Simulation summary

According to r2SCAN meta-GGA, the Cs4Sb2IBr2Cl9(213) surface in #119 has an E_surf of 0.11 J/m^2.
At the r2SCAN meta-GGA level, the V5GaSb2(110) surface in #140 shows an E_surf of 1.52 J/m^2.
At the r2SCAN+rVV10 level, the CsRbCu4F12(011) surface in #31 shows an E_surf of 0.53 J/m^2.
According to r2SCAN meta-GGA, the Ba4MgAgSi2(110) surface in #140 has an E_surf of 0.43 J/m^2.
At the r2SCAN meta-GGA level, the β-lithium gallate(010) surface shows an E_surf of 1.41 J/m^2.
At the r2SCAN+U level, the (100) surface of CrMoO3 in P2/c shows an E_surf of 1.62 J/m^2.
At the r2SCAN meta-GGA level, the (01-12) surface of W4Tc in R-3m shows an E_surf of 3.57 J/m^2.
According to r2SCAN meta-GGA, the WIr(010) surface in #62 has an E_surf of 2.73 J/m^2.
According to r2SCAN meta-GGA, the HfFe4P2(201) surface in #136 has an E_surf of 1.85 J/m^2.
At the r2SCAN meta-GGA level, the (011) surface of NbO2 in P21/c shows an E_surf of 1.12 J/m^2.
According to r2SCAN meta-GGA, the MgAlNbWN4(0001) surface in #156 has an E_surf of 2.44 J/m^2.
At the r2SCAN meta-GGA level, the AgCu2AsS4(010) surface in #31 shows an E_surf of 0.22 J/m^2.
According to r2SCAN meta-GGA, the NaLi2Mn4N3S(101) surface in #99 (remark: perhaps lowered by a distortion) has an E_surf of 0.34 J/m^2.
According to r2SCAN meta-GGA, the RaBaCaIrO6(100) surface in #216 (remark: may be polar) has an E_surf of 1.13 J/m^2.
At the r2SCAN meta-GGA level, the Mn2CoAl(210) surface in #216 shows an E_surf of 2.27 J/m^2.
At the r2SCAN meta-GGA level, the SmGdCrNiSi4(105) surface in #59 shows an E_surf of 1.44 J/m^2.
According to DFT (PBEsol), the Ta3Fe3BiSb2(10-11) surface in #156 (nonmagnetic calculation) (remark: may be polar) has an E_surf of 2.15 J/m^2.
At the r2SCAN meta-GGA level, the Ta6Ni7Sn7(0001) surface in #146 (nonmagnetic calculation) shows an E_surf of 1.90 J/m^2.
At the r2SCAN meta-GGA level, the half-Heusler ZrRuSb(111) surface shows an E_surf of 1.43 J/m^2.
According to r2SCAN meta-GGA, the Pa3N4(111) surface in #220 has an E_surf of 1.32 J/m^2.
At the r2SCAN meta-GGA level, the CuAl2PN4(110) surface in #31 shows an E_surf of 1.81 J/m^2.
According to r2SCAN meta-GGA, the (221) surface of LiMn2Ga in F-43m has an E_surf of 1.41 J/m^2.
At the r2SCAN meta-GGA level, the (0001) surface of HgNiO3 in R-3c shows an E_surf of 0.78 J/m^2.
At the r2SCAN meta-GGA level, the Ti4Fe3Pd4Sn4(100) surface in #215 shows an E_surf of 1.57 J/m^2.
According to r2SCAN meta-GGA, the Mn4Rh2IrPt(101) surface in #139 has an E_surf of 2.04 J/m^2.
According to r2SCAN+rVV10, the MoCr2Mn2(215) surface in #139 has an E_surf of 2.65 J/m^2.
According to r2SCAN meta-GGA, the Mg7Ga4(20-21) surface in #187 has an E_surf of 0.75 J/m^2.
According to r2SCAN meta-GGA, the (100) surface of Li2HgZnI4 in I-42m has an E_surf of 0.03 J/m^2.
At the r2SCAN+rVV10 level, the LiHg2GaS4(100) surface in #82 shows an E_surf of 0.62 J/m^2.
At the r2SCAN meta-GGA level, the Cr3GaC(011) surface in #63 shows an E_surf of 2.05 J/m^2.
According to r2SCAN meta-GGA, the (210) surface of half-Heusler ScPdBi in F-43m has an E_surf of 1.19 J/m^2.
According to r2SCAN meta-GGA, the Sc2Pd3PtGa2(112) surface in #26 has an E_surf of 1.42 J/m^2.